Calculated properties

When La3ZrAl8 [R3m] is calculated with r²SCAN, the elastic modulus c11 is 145 GPa, the elastic modulus c12 is 42.3 GPa, the elastic modulus c13 is 50.3 GPa, the elastic modulus c33 is 134 GPa, the elastic modulus c44 is 61.0 GPa and the elastic modulus c14 is 8.9 GPa.
When Li6PuO6 [R-3m] is calculated with r2SCAN shifted to the HSE06 gap, the energy at which direct absorption first reaches 1 per micrometre is 3.54 eV, the theoretical energy difference ΔE (absorption onset minus band gap) is 0.63 eV, the energy at which direct absorption first reaches 10 per micrometre is 4.58 eV, the α_dir(589 nm) is 0.00 per μm and the ideal solar conversion efficiency of a 0.5 micron thick PV cell without phonon-assisted absorption is 0.5 %.
When Tl2Zn(SO4)2·6H2O [P21/c] is calculated with r²SCAN, the n-type DOS effective mass is 1.0 m_0, the conduction-band effective DOS at 300 K is 2.7e+19 per cm³, the energy separation to the next conduction band is 0.08 eV, the effective mass of holes is 7.6 m_0, the density of states effective mass of holes is 7.8 m_0 and the effective density of states in the valence band at 300 K is 5.5e+20 per cm³.
We ran r2SCAN+rVV10 on C12H11IO [P-1] and found that its C–H nearest-neighbor distance is 1.08 angstrom, its distance between nearest carbon atoms is 1.33 angstrom, its C–O nearest-neighbor distance is 1.43 angstrom and its C–I nearest-neighbor distance is 2.09 angstrom.
When Y9In3O2 [P-3m1] is calculated with r²SCAN, the magnetisation μ_0M is 0.11 T and the P(E_F) is 15 %.
When La2MgAg3In4 [P-4m2] is calculated with r²SCAN, the ρλ figure of merit along the worst transport axis is 22.9 ×10⁻¹⁶ Ω m².
When SmNiGe3 [Cmmm] is calculated with r²SCAN, the Sm 5d partial density of states at the Fermi level per eV per Sm atom is 0.42, the Ni 3d partial density of states at the Fermi level per eV per Ni atom is 0.31, the Ge 4s partial density of states at the Fermi level per eV per Ge atom is 0.020 and the Ge 4p partial density of states at the Fermi level per eV per Ge atom is 0.15.
When LiScAgIn [F-43m] is calculated with r²SCAN, the small-sphere absorption in water over the 400–700 nm range is 12 μm²/μm³ and the small-sphere absorption in water over the 700–1350 nm range is 3.6 μm²/μm³.
When TiCuAs2 [P4/nmm] is calculated with r²SCAN, the elastic shear modulus is 50.4 GPa, the elastic modulus is 132 GPa, the Poisson's ratio ν is 0.31, the crystal density is 6.97 g/cc, the bulk modulus is 115 GPa and the universal anisotropy factor A_U is 0.07.
When Cu2InSn [Amm2] is calculated with r²SCAN, the L* value is 90, the a* coordinate in CIELAB color space is -2, the yellowness (b*) is 2 and the metric chroma C*_ab is 3.
We ran r²SCAN on Sr2Pt3Si5 [Ibam] and found that its unscreened free-carrier plasma energy ħω_p is 3.40 eV, its unscreened plasma energy (minimum over polarisation directions) is 2.90 eV, its lowest-energy plasmon is 16.48 eV, its Q_LSP (−ε′/ε″) at 633 nm is 0.11, its solar absorptance of an opaque sample is 43 % and its T_vis of a 10 nm film is 35 %.
When Bi2GeO5 [Cmc21] is calculated with r2SCAN shifted to the HSE06 gap, the real part of the refractive index for E ∥ a at 589 nm is 2.19, the real part of the refractive index for E ∥ b at 589 nm is 2.23 and the n (E ∥ c, λ = 589 nm) is 2.24.
We ran r²SCAN on Mo3CrRh4 [I4/mmm] and found that its density of states at the Fermi level is 0.51 per eV per atom.
We ran HSE on Ba2PtAs2 [C2/m] and found that its theoretical bandgap is 0.0 eV.
When Ca4P2Se [Fd-3m] is calculated with r2SCAN+rVV10, the average atomic basin volume of calcium from Bader analysis is 16.3 Å^3, the average atomic basin volume of phosphorus from Bader analysis is 46.3 Å^3 and the average atomic basin volume of selenium from Bader analysis is 58.4 Å^3.
When the Mössbauer signal from 193Ir nuclei in Sc3TiIr4 [P4/mmm] is calculated with r²SCAN, the average isomer shift relative to Ir metal is 1.26 mm/s.